Simulation summary

Sr2Pd3Au3Ga2 (C2/m, #12); SCAN (remark: doubtful: it includes the strain energy of another functional's geometry); mixing energy relative to SrAu3Ga and SrPd3Ga in the P4/nmm structure -31.01 meV/atom